Calculated properties

Calculations on Fe on Al's site in alpha-Al2O3 (space group R-3c) (charge -1, spin 2, about C1 symmetry, nucleus: Al with 6 O at 1.86 to 1.98 Å, 3.43 Å from the atom with the most spin) with DD-PBE0 on HSE06 geometries yield a quadrupole coupling constant CQ(²⁷Al) of -4.34 MHz and a site spin magnetisation (Voronoi-cell integration) of 0.003 electrons.

Calculations on the Va_N defect in wurtzite aluminum nitride (space group P6₃mc) (charge +2, spin 1/2, about C3v symmetry, nucleus: Al with 3 N at 1.82 Å, 3.66 Å from the atom with the most spin) with DD-PBE0 on HSE06 geometries yield a quadrupole coupling constant CQ(²⁷Al) of 28.4 MHz and a site spin magnetisation (Voronoi-cell integration) of 0.075 electrons.